LiThNSe in #166 by r2SCAN+SOC → formation energy -1.91 eV/atom